Simulation summary

compound  theory  density of states within about 0.2 eV of the Fermi level [states/eV per atom]  mean Fermi velocity [10⁵ m/s]  energy relative to the P63/mmc structure [meV/atom]
alpha-molybdenum diboride  PBE  0.498  6.407  149.6